Calculated properties

| crystal | case | functional | remark | result |
|---|---|---|---|---|
| clean W(110) | ordered monolayer of the phosphonic acid C7H9O3P (R-PO(OH)2 → RPO3H* + ½ H2, R = benzyl), areal density 4.04 nm⁻², 2-molecule supercell | rev-vdW-DF2 | not checked against measurements | ΔE_rxn per molecule (vs uncoated surface + gas, negative if favourable) -3.10 eV; SAM formation energy per area vs the unfunctionalized surface and gas-phase precursor (favorable when negative) -12.5 eV/nm²; substrate workfunction (WF) before SAM deposition 5.07 eV |
| hydroxylated monoclinic ZrO2(-111), with 4.5 bridging OH per nm² | Cl atom (bonded to Cl, and to O and Zr of the surface) of intact adsorbed Cl2, coverage 0.75 per nm² | HSE06 ΔSCF on r2SCAN+rVV10 geometries | its lab check passed, but had no case like this; at best metastable, as a reacted form is lower; a bond of the surface opens; less sure, as electrons probably drifted into a level that the hole pulls down | binding energy E_b of the chlorine 2p3/2 level with respect to the vacuum level of the surface without adsorbates (calibrated to one measured line) 205.47 eV |
| hydroxyl-covered anatase TiO₂(001) with a terminal OH density of 4.7 × 10¹⁴ cm⁻² | surface Ti atom (bonded to 6 O; 1.4 Å below the adsorbate-free surface's top heavy atom) beside the adsorbed product of the step O-Ti(OEt)3* + H2O → O-Ti(OH)(OEt)2* + EtOH (earlier: Ti(OEt)4 monomer binds at O-H and loses OEt as EtOH), adsorbate coverage of 0.78 per nm² | PBEsol ΔSCF on r2SCAN+rVV10 geometries | its lab check passed, but had no case like this; the real surface's full reconstruction is left out; the product may have lower forms; less sure for a transition metal in a compound | ΔBE(Ti 2p3/2) vs. the substrate peak -0.36 eV |
| bare hexagonal La2O3(0001) | ordered monolayer of the carboxylic acid C5H10O2 (R-COOH → RCOO* + H*, R = butyl, H* on a surface anion), 3.74 molecules per nm², 2 per cell | r2SCAN+rVV10 on rev-vdW-DF2 geometries | this kind of calculation missed its lab check; such changes were mostly too negative; includes a rearrangement of the surface | coating-induced vacuum level shift without band bending -0.90 eV |